PBEsol gives GeSiN2O (space group Cm) (under biaxial strain of -1% in the (001) plane) a d_max from N to its first coordination shell of 1.834 Å and a (001) out-of-plane strain of 0.244 %.
PBE gives Sn2GeSi3N8 (space group C2) (under biaxial strain of -0.8% in the (001) plane) a d_max from N to its first coordination shell of 2.035 Å and a (001) out-of-plane strain of 0.501 %.